Simulation summary

orthorhombic calcium vanadium oxide Ca2VO4 in Cmce, #64, non-spin-polarized | DFT-r2SCAN | crystallographic density Dx 3.94 g/cm³ | crystal binding energy relative to isolated atoms 5.92 eV per atom | DOS at the Fermi level 0.691 per eV per atom
Mn2GaAl in P4/mmm | DFT-r2SCAN | crystallographic density Dx 6.12 g/cm³ | energy above the lowest-energy combination of other phases 1 meV atom⁻¹ | crystal binding energy relative to isolated atoms 3.50 eV per atom | DOS at the Fermi level 0.37 per eV per atom
NbBeSi in P63/mmc | DFT-r2SCAN | crystallographic density Dx 5.58 g/cm³ | crystal binding energy relative to isolated atoms 5.41 eV per atom | DOS at the Fermi level 0.32 per eV per atom
cubic CsFeSiO4 in F-43m, #216 | DFT-r2SCAN | crystallographic density Dx 3.59 g/cm³ | crystal binding energy relative to isolated atoms 5.41 eV per atom
Sr2LaBiO6 in P21/c | DFT-PBE | crystallographic density Dx 6.31 g/cm³ | crystal binding energy relative to isolated atoms 5.24 eV per atom
monoclinic BaTeO3 in P2_1/m, #11 | DFT-r2SCAN | crystallographic density Dx 5.54 g/cm³ | energy above the lowest-energy combination of other phases -31 meV atom⁻¹ | crystal binding energy relative to isolated atoms 4.66 eV per atom
monoclinic calcium aluminum oxide CaAl2O4 in P2_1/m, #11 | DFT-r2SCAN | crystallographic density Dx 3.48 g/cm³ | energy above the lowest-energy combination of other phases 12 meV atom⁻¹ | crystal binding energy relative to isolated atoms 6.26 eV per atom [measured: CaAl2O4 (monoclinic, P21/c): density 2.98 g/cm³ (298 K)]
LiNi2Be in Fm-3m | DFT-r2SCAN | crystallographic density Dx 5.93 g/cm³ | energy above the lowest-energy combination of other phases 94 meV atom⁻¹ | crystal binding energy relative to isolated atoms 3.81 eV per atom | DOS at the Fermi level 0.37 per eV per atom
rhombohedral magnesium iron osmium oxide Mg2FeOsO6 in R3, #146 | r2SCAN+U | crystallographic density Dx 6.28 g/cm³ | energy above the lowest-energy combination of other phases 16 meV atom⁻¹
hexagonal FeZn3 intermetallic in P6_3/mmc, #194 | DFT-r2SCAN | crystallographic density Dx 7.93 g/cm³ | crystal binding energy relative to isolated atoms 2.24 eV per atom | DOS at the Fermi level 0.339 per eV per atom
monoclinic calcium cobalt fluoride CaCoF4 in P2/c, #13 | PBE+U | crystallographic density Dx 3.69 g/cm³
monoclinic cesium copper iodide CsCuI2 in C2/c, #15 | r2SCAN+rVV10 | crystallographic density Dx 4.86 g/cm³ | energy above the lowest-energy combination of other phases 26 meV atom⁻¹ | crystal binding energy relative to isolated atoms 2.93 eV per atom
tetragonal strontium manganese silicide SrMn2Si2 in I4/mmm, #139 | DFT-r2SCAN | crystallographic density Dx 4.43 g/cm³ | crystal binding energy relative to isolated atoms 3.98 eV per atom | DOS at the Fermi level 0.233 per eV per atom
trigonal cesium zirconium fluoride Cs2ZrF6 in P-3m1, #164 | DFT-r2SCAN | crystallographic density Dx 4.43 g/cm³ | energy above the lowest-energy combination of other phases -36 meV atom⁻¹ | crystal binding energy relative to isolated atoms 5.06 eV per atom
Ba2Ca2Mn3O9 in Imm2 | DFT-r2SCAN | crystallographic density Dx 5.26 g/cm³ | crystal binding energy relative to isolated atoms 5.35 eV per atom
cubic Hf2ReFe intermetallic in Fm-3m, #225 | DFT-r2SCAN | crystallographic density Dx 14.75 g/cm³ | crystal binding energy relative to isolated atoms 6.45 eV per atom | DOS at the Fermi level 0.816 per eV per atom